Calculated properties

| Formula | Symmetry | Case | Functional | Remark | Result | experiment |
|---|---|---|---|---|---|---|
| cluster of 6 Pt atoms on a 1L h-BN sheet | - | most stable cluster geometry obtained, surface reaction not included | rev-vdW-DF2 | the same calculation in r2SCAN+rVV10 missed its lab check; a cluster changed between flat and heaped in this method; the flat form isn't level | energy released per atom when isolated adatoms aggregate into the cluster (positive if exothermic) 1.95 eV; binding energy of one atom to the rest of the adsorbed cluster, relative to an isolated adatom (positive if bound) 2.98 eV; ΔE per atom relative to bulk metal 2.15 eV; splitting energy into 4-atom + 2-atom adsorbed clusters 3.88 eV; splitting energy into 3-atom + 3-atom adsorbed clusters 3.66 eV | - |
| amorphous 1:3:2 indium-gallium-zinc oxide | - | Ga atom (bonded to 4 O; 3.88 Å from the defect) at interstitial H (charge -1; as H on metal; nearest metals Zn at 1.7 Å, In at 1.8 Å, Ga at 2.8 Å, In at 3.2 Å and Zn at 3.2 Å) | r2SCAN | such values missed their lab check; a learned potential made the glass; the structure isn't a minimum in HSE06; usually not the lowest form at this charge | C_Q(⁷¹Ga) 17.1 MHz; quadrupolar asymmetry parameter η<sub>Q</sub> 0.69 | - |
| HfZrO4 | Cmmm | Fe on Hf's site | HSE06 | - | shortest Fe–O bond length, q = +2 1.81 Å; Fe displacement from the ideal lattice site, charge state +2 0.14 Å; shortest Fe–O bond length, q = +1 1.89 Å; Fe displacement from the ideal lattice site, charge state +1 0.00 Å; shortest Fe–O bond length, q = 0 1.92 Å; Fe displacement from the ideal lattice site, charge state 0 0.00 Å | - |
| 4H-carborundum | - | Ti<sub>Si</sub>, Wyckoff 2a site, 4-fold coordinated by C, mean neighbour distance 1.88 Å | HSE06 | less sure for a partly filled d or f shell; the host's gap may be too narrow; this method missed its lab check | (1−/0) CTL above the VBM 2.95 eV; (1−/0) CTL below the CBM 0.19 eV | SiC (4H, P63mc): defect level below the conduction band = 0.16 eV (for Ti, acceptor, cubic site), defect level below the conduction band = 0.12 eV (for Ti, acceptor) |
| fluorinated ZnO(10-10) in the wurtzite structure, 11.9×10¹⁴ F/cm² | - | ligand transfer F* + HCl → Cl* + HF, which hands Cl to a top Zn atom (originally bonded to 4 F and 1 O), simulation cell with a 1.34 nm² cross-section parallel to the surface | RPBE//r2SCAN+rVV10 | not checked against measurements; includes a rearrangement after desorption; the surface is metastable, as it has a lower form | product desorption energy -0.59 eV | - |
| gas-phase conversion of TaCl<sub>5</sub> to Ta(SiCl<sub>3</sub>)Cl<sub>4</sub> via silylation by SiHCl<sub>3</sub> with release of HCl | - | - | ωB97M-V//ωB97X-D3(BJ) | not checked against measurements | ΔH of reaction at 298 K 117.6 kJ/mol; molar Gibbs energy change on reaction at 100 °C and a pressure of 1 bar 124.3 kJ/mol; molar Gibbs energy change on reaction at 200 °C and a pressure of 1 bar 126.5 kJ/mol; molar Gibbs energy change on reaction at 300 °C and a pressure of 1 bar 128.6 kJ/mol; molar Gibbs energy change on reaction at 400 °C and a pressure of 1 bar 130.8 kJ/mol | - |
| reaction 1/2 [RhCl3]2(g) → Rh(s) + 3/2 Cl2(g) | - | - | r2SCAN+rVV10//rev-vdW-DF2 | this method missed its lab check, putting depositions too far uphill | electronic reaction energy ΔE<sub>r</sub> 1.26 eV; Gibbs free energy change at 200 °C for gaseous reactants and products each at 1 bar 0.71 eV; Gibbs free energy change at 300 °C for gaseous reactants and products each at 1 bar 0.61 eV; Gibbs free energy change at 400 °C for gaseous reactants and products each at 1 bar 0.51 eV | - |
| polar orthorhombic (Pca21) Hf0.5Zr0.5O2 with Ga on 6.25% of the cation sites and compensating vacancies on 1.56% of the O sites | - | (001) film at +1% biaxial strain, one quasi-random Hf15Zr15Ga2O63 cell, single domain, axis 1 the long one and 3 along the polarization as counted from fluorite | r2SCAN | not checked against measurements | piezoelectric charge constant d<sub>33</sub>,f of a clamped film, perpendicular to the film plane -3.93 pm/V | - |